{"formula": "MgSeO4", "sg": "Pnma", "case": "C on O's site, site 8d at 0.12 0.05 0.33, in equilibrium with the phases into which the crystal would decompose", "xc": "r²SCAN with HSE06 band edges", "formation energy E_f of the defect with charge +3 for a Fermi level at the top of the valence band [eV]": 0.20}